DFT results

formula  system  method  remark  transition level above valence band of β-Ga2O3 (+1/-1) [eV]  transition level below conduction band of β-Ga2O3 (+1/-1) [eV]  transition level above valence band of amorphous Al2O3 (+1/-1) [eV]  transition level below conduction band of amorphous Al2O3 (+1/-1) [eV]
H_i near a-Al2O3 on β-Ga2O3(-201)  distance to interface 1 = 4.7 Å, in a-Al2O3, CN(O) = 1 at q = +1, CN(Al) = 2 at q = -1  HSE06  one site in one model; one charge is only metastable; the glass itself may hold the carrier; its depth differs with its charge; this method missed its lab check  5.09  -0.90  4.41  1.03